Computed values

At the r²SCAN+rVV10 level, an O atom (in CO; bonded to C, and to 2 Mo of the surface; one of 2 alike) of the adsorbed product of the step Co(C5H5)(CO)* → Co(C5H5)* + CO* (earlier: CoCp(CO)2 dissociates at its bond to CO) on bare Mo(110) slab (coverage 0.89 per nm²) (remark: the product may have lower forms) shows a length of the O–C bond of 1.27 angstrom, a distance from O to the nearest surface Mo atom of 2.29 angstrom, a longest adsorbate–surface O–Mo bond of 2.38 angstrom and a vertical position with respect to the top non-H surface atom prior to adsorption of 1.9 angstrom.
At the r²SCAN+rVV10 level, the reaction O-MoCl4* + H2O → O-MoCl3(OH)* + HCl (co-reactant's ligand exchange; following O-H* + MoCl5 → O-MoCl4* + HCl; the grafted Mo is bonded to two O of the surface) on hydroxylated monoclinic HfO2(-111), with 2.3 terminal OH and 2.3 bridging OH per nm² (1.31 nm² cell) shows a ZPE correction to the activation barrier, relative to the adsorbed state of -0.04 eV, a ZPE(TS) − ZPE(separated reactants) of 0.07 eV, a zero-point vibrational contribution to ΔE_ads in the pre-reaction state of 0.10 eV and a zero-point energy correction to the reaction energy from the separated reactants to the separated products of -0.07 eV.
According to rev-vdW-DF2, the bond scission of adsorbed CH3N(C)CH3 that gives CH3N(C)CH2* and H* on copper (111) (remark: not checked against measurements) has a reaction energy with each species adsorbed separately of 1.12 eV.
According to rev-vdW-DF2, an ordered monolayer of the thiol C4H10S (R-SH → RS* + ½ H2, R = butyl) on adsorbate-free Ni(111) surface (3.85 molecules per nm², 1 per cell) has a n(gauche) for the tail bonds of 0 per cell, an average number of bonds to the surface of 3 per molecule and a mean S_ads–Ni_surf bond length of 2.19 angstrom.
At the DFT-r2SCAN level, a substitutional vanadium dopant in alpha-titanium in #194 (remark: the same calculation in PBEsol missed its lab check) shows a V_rel of -2.1 Å^3, a slope of the defect formation energy versus biaxial strain in the (001) plane (tensile positive) of 18 meV/% and a strain derivative of the defect formation energy under uniaxial tension along [100] of 6 meV/%.
According to LC-ωPBE-D3(BJ)/SMD//B3LYP-D4, the aqueous cleavage of the Sb-O bond of Sb(OH)2-OSb(OH)2 (a cluster model of the native oxide of a III-V compound of Sb) by H2O2 (keeping its O-O bond) (3 further explicit waters, etchant at 1 mol/L, associative path) (remark: this method missed its lab check) has a complexation free energy at 25 °C (reactant complex minus separated reactants) of 18.6 kJ mol⁻¹, a ΔG_TS1 vs. isolated reactants (Sb–O bond making plus 2 H transfers, T = 25 °C) of 74.2 kJ mol⁻¹, a Gibbs free energy change for forming the intermediate adduct from the separated reactants at 25 °C of 33.5 kJ mol⁻¹ and a product-complex free energy at 25 °C, referenced to the free reactants of 27.9 kJ mol⁻¹.
According to DD-PBE0, substitutional N at the O site in amorphous InGaZnO4 quenched at 3 K/ps (at an O site originally bonded to Ga at 1.82 Å, Zn at 1.91 Å, In at 2.07 Å) (remark: a learned potential made the glass; not checked against measurements, and a related check on crystals missed; a single hole may be bound too weakly; one site in one model) has a (+/0) CTL below the CBM of 1.40 eV, a (0/−) CTL below the CBM of 0.66 eV, a (+/0) CTL above the VBM of 2.11 eV and a (0/−) CTL above the VBM of 2.85 eV.
According to r²SCAN+rVV10, the ligand transfer F* + NbCl5 → Cl* + NbFCl4, which hands Cl to a top Si atom (originally bonded to 3 O and 1 F) on α-cristobalite SiO2(101), θ(F) = 4.9 nm⁻² (1.63 nm² cell) has a Bader charge on the reacting Si atom in the transition state of 3.32 e, a Bader charge on the reacting F atom in the transition state of -0.84 e, a Bader charge on the reacting Nb atom in the transition state of 2.49 e and a Bader charge on the reacting Cl atom in the transition state of -0.62 e.
At the DFT-PBEsol level, C interstitial at the asymmetric Σ75 (3 -4 0)/(2 -11 10) grain boundary in fcc Ir (misorientation 52.2°) (site ranked 82 of 160 from the most stable by a learned potential, 0.9 solute atoms per nm²) (remark: not checked against measurements) shows a binding energy relative to the solute's most stable bulk Ir site, negative when bound of -0.66 eV.
At the scalar-relativistic ωB97M-V level, the Be + Ag system (two neutral atoms in free space) (lowest electronic state found, relative to the separate atoms) (remark: not checked against measurements) shows an interaction energy at a separation of 0.9 Å of 54.11 eV, an interaction energy at a separation of 1 Å of 33.23 eV, an interaction energy at a separation of 1.1 Å of 20.76 eV, an interaction energy at a separation of 1.2 Å of 13.10 eV, an interaction energy at a separation of 1.3 Å of 8.233 eV and an interaction energy at a separation of 1.4 Å of 5.051 eV.
At the r²SCAN-D4//ωB97X-D3(BJ) level, the gas-phase ion-pair formation e⁻ + SiMe3F → SiMe3⁺ + F⁻ + e⁻ (remark: not checked against measurements) shows a reaction threshold energy from thermochemistry at 0 K of 9.72 eV.
At the r²SCAN+rVV10 level, HfF4 on W(110) with one threefold-hollow O per two surface W atoms in a (2×1) arrangement (coverage 0.88 per nm², intact) shows a shortest adsorbate–surface Hf–O distance of 2.26 angstrom, a shortest adsorbate–surface F–W distance of 2.17 angstrom and a maximum adsorption-induced Hf–F bond length change of 0.199 angstrom.
According to r²SCAN+rVV10//rev-vdW-DF2, AlCl/Pt(111) (1.29 nm² cell) (remark: not checked against measurements; may be far too high, as forms that rebuild the surface were set aside) has an E_ads per adsorbate at 9.3 nm⁻² (average, negative = bound) of -4.23 eV.
According to r²SCAN+SOC, CsGa7 in R-3m (r2SCAN structure) has a ρ₀λ product along a (constant mean free path approximation) of 35.7 ×10⁻¹⁶ Ω m², a ρ₀λ product along c (constant mean free path approximation) of 202 ×10⁻¹⁶ Ω m² and a ρ×λ figure of merit (constant mean free path, from the isotropic average of the conductivity tensor) of 49.2 ×10⁻¹⁶ Ω m².
At the r²SCAN+rVV10 level, a surface Si atom (bonded to 3 C, and to O of the adsorbate; level with the adsorbate-free surface's top heavy atom; one of 2 alike) beside reacted O2 (split into 2 × OH (with H from the slab, on Si)) on 4H-SiC(0001) slab with one H atom bonded to each top-layer Si atom (coverage 1.02 per nm²) (remark: other products may be lower) shows a min. Si-C bond distance of 1.87 angstrom, a maximum Si–C bond length of 1.88 angstrom and a silicon–oxygen bond distance to the adsorbate of 1.64 angstrom.
According to DFT-HSE06, In,Nb-codoped polar orthorhombic HfO2 (Pca2₁) with 3.12% In and 3.12% Nb on the cation sites (stress-free, one quasi-random Hf30InNbO64 cell) (remark: not checked against measurements) has a mean electronic dielectric constant of 4.46.